Calculated properties

Crystal; Space group; Case; Functional; Remark; Result
monoclinic Ni3FeTi2O8; No. 12; -; CHGNet 0.3.0 (machine-learned potential); -; volume per atom 11.0 A^3/atom
orthorhombic NiCoGeSi; No. 31; (010) face, t_film = 5.3 Å; r²SCAN; -; workfunction 4.79 eV
rhombohedral Zn4Hg3MgS8; No. 160; -; optB88-vdW; doubtful: it includes the strain energy of another functional's geometry; formation energy per atom -0.73 eV atom⁻¹
orthorhombic TiSiO4 (titanium orthosilicate); No. 65; (100) face, t_film = 12.5 Å; PBEsol; -; electron affinity 6.37 eV